## cubic LiTl2InF6 in Fm-3m, tin-on-indium substitution, 1 in 4
DFT-PBE results
remark: doubtful
largest atomic spin magnetic moment: 0.390 μ_B

## Pb6Zr3Ti3O17Cl in Cm
PBEsol+U results
remark: doubtful
largest atomic spin magnetic moment: 0.003 μ_B

## monoclinic NiPS3 in C2/m, isolated sheet, 1 layer
DFT (LDA) results
remark: not the ground state
largest atomic spin magnetic moment: 0.998 μ_B

## monoclinic NaCrO2 in C2/m
DFT (r2SCAN) results
largest atomic spin magnetic moment: 2.816 μ_B

## MoPO5 in P4/n
revPBE results
largest atomic spin magnetic moment: 0.798 μ_B

## tetragonal WMoO6 in P4mm, neutral vacancy on the oxygen sublattice (next to 1 W), 32-atom cell
AM05 results
largest atomic spin magnetic moment: 0.005 μ_B

## A-type Gd2O3
r²SCAN+rVV10 results
largest atomic spin magnetic moment: 6.751 μ_B

## C15 Mg2Pr, neutral magnesium on the praseodymium site, 24-atom cell
DFT-PBE results
largest atomic spin magnetic moment: 2.448 μ_B